First-principles data

r2SCAN with semicore states run on amorphous In-Ga-O with In:Ga = 2:1, In atom (bonded to 6 O at 2.00 to 2.56 Å), no defects, quench #8 (remark: such values missed their lab check, which had only other elements; a learned potential made the glass) finished: indium-115 quadrupolar coupling C_Q = -290 MHz